Formula & Symmetry & Case & Functional & Remark & E$_{surf}$ [J/m2] & measured \\
\hline
V2Al5 & P4/mbm & (100) surface, 13.4 Å film & DFT (PBE) & doubtful: it includes the strain energy of another functional's geometry & 1.94 & - \\
monoclinic Bi2 In2 Ni3 & No. 12 & (001) surface, 15.4 Å thick film & DFT (PBEsol) & - & 0.71 & - \\
monoclinic Co1 Fe2 Ni3 & No. 5 & (100) surface, 4.1 Å thick film & PET-OMat-S (machine-learned potential) & - & 2.03 & - \\
orthorhombic As1 Ga1 In2 P2 & No. 44 & (010) surface, 8.3 Å thick film & PBEsol+D3 & doubtful: it includes the strain energy of another functional's geometry & 0.81 & - \\
tetragonal ordered Cd$_{0.2}$Hg$_{0.8}$S & No. 119 & (100) surface, 6.4 Å thick film & MACE-MPA-0 (machine-learned potential) & - & 0.23 & - \\
Ti & P6/mmm & (11-20) surface, 4.5 Å film & MACE-MPA-0 (machine-learned potential) & - & 1.70 & Ti (P63/mmc): mean surface energy 1.7 J/m² \\
rhombohedral C2 Nb1 Ti1 & No. 166 & (11$\bar{2}$0) surface, 6.2 Å thick film & PET-MAD-S 1.6 (machine-learned potential) & - & 3.63 & - \\
orthorhombic C1 N2 Nb2 W1 & No. 38 & (010) surface, 8.8 Å thick film & DFT (r2SCAN) & - & 3.08 & - \\
cubic Bi1 Li1 Mg1 & No. 216 & (110) surface, 9.3 Å thick film & PET-OMat-S (machine-learned potential) & doubtful: the cells may differ in a second way, such as a distortion that only some of them made, so their differences needn't come from the stated change & 0.01 & - \\
orthorhombic InS & No. 58 & (001) surface, 5.9 Å thick film & PBE+D4 & doubtful: it includes the strain energy of another functional's geometry & 0.79 & - \\
L12 PdCu$_3$ & - & (111) surface, 4.2 Å thick film & MACE-MPA-0 (machine-learned potential) & - & 1.29 & - \\
orthorhombic B1 Ni1 & No. 63 & (100) surface, 4.3 Å thick film & DFT (PBE) & doubtful: it includes the strain energy of another functional's geometry & 2.45 & - \\
monoclinic Ga1 O3 Y1 & No. 12 & (001) surface, 6.0 Å thick film & PET-MAD-S 1.6 (machine-learned potential) & - & 1.54 & - \\
orthorhombic ordered W$_{0.5}$Mo$_{0.5}$Si$_2$ & No. 65 & (010) surface, 15.6 Å thick film & DFT (LDA) & doubtful: it includes the strain energy of another functional's geometry & 2.76 & - \\
trigonal Cd1 Mn1 Te2 & No. 164 & (10$\bar{1}$0) surface, 3.7 Å thick film & DFT (PBEsol) & not the ground state; doubtful: it includes the strain energy of another functional's geometry & 0.50 & - \\
orthorhombic Ca1 Ge1 & No. 63 & (001) surface, 11.8 Å thick film & DFT (PBE) & doubtful: it includes the strain energy of another functional's geometry & 0.58 & - \\
tetragonal Cd3 S1 Se2 & No. 119 & (100) surface, 8.6 Å thick film & DFT (PBEsol) & doubtful: it includes the strain energy of another functional's geometry & 0.35 & - \\
orthorhombic B4 Cr3 & No. 71 & (100) surface, 5.8 Å thick film & r2SCAN+rVV10 & doubtful: it includes the strain energy of another functional's geometry & 4.03 & - \\
beta-ZrSi & No. 63 & (001) surface, 5.7 Å thick film & MACE-MPA-0 (machine-learned potential) & - & 1.92 & - \\
Hf2TiN3 & P-3m1 & (10-10) surface, 10.8 Å film & DFT (PBE) & doubtful: it includes the strain energy of another functional's geometry & 2.68 & - \\
Co2Al & P-3m1 & (11-20) surface, 4.0 Å film & EAM (force field) & - & 1.46 & - \\
β-brass (CuZn) & - & (110) surface, 18.8 Å thick film & DFT (PBE) & - & 1.09 & - \\
orthorhombic Pb4 Pt1 Rh1 & No. 67 & (110) surface, 7.6 Å thick film & PET-OMAD-S (machine-learned potential) & - & 0.66 & - \\
VMoN2 & P-3m1 & (10-10) surface, 7.2 Å film & DFT (PBE) & doubtful: it includes the strain energy of another functional's geometry & 2.12 & - \\
breithauptite (NiSb) & - & (10$\bar{1}$0) surface, 13.7 Å thick film & PET-OMat-S (machine-learned potential) & - & 0.89 & - \\
alpha-Mg & - & (0001) surface, 15.5 Å thick film & DFT (PBE) & doubtful: it includes the strain energy of another functional's geometry & 0.56 & Mg (P63/mmc): mean surface energy 0.79 J/m² \\
hexagonal Al5 Mo1 & No. 182 & (10$\bar{1}$0) surface, 8.5 Å thick film & r2SCAN+rVV10 & doubtful: it includes the strain energy of another functional's geometry & 2.27 & - \\
monoclinic ordered In$_{0.2}$Ga$_{0.4}$Al$_{0.4}$As & No. 8 & (010) surface, 6.2 Å thick film & PET-MAD-S 1.6+D3(BJ) (machine-learned potential) & - & 0.90 & - \\
columbite TiO$_2$ & - & (010) surface, 10.9 Å thick film & SevenNet-0 (machine-learned potential) & - & 0.71 & TiO2 (rutile, P42/mnm): mean surface energy 2.2 J/m² (anhydrous surface) \\
orthorhombic Si1 Ti1 & No. 65 & (010) surface, 6.3 Å thick film & revPBE & doubtful: it includes the strain energy of another functional's geometry & 0.97 & - \\
tetragonal Au1 Cu1 Sn1 & No. 139 & (001) surface, 19.4 Å thick film & DFT (LDA) & doubtful: it includes the strain energy of another functional's geometry & 1.00 & - \\
orthorhombic Ge1 Se2 & No. 43 & (010) surface, 16.1 Å thick film & DFT (r2SCAN) & doubtful: it includes the strain energy of another functional's geometry & 0.25 & - \\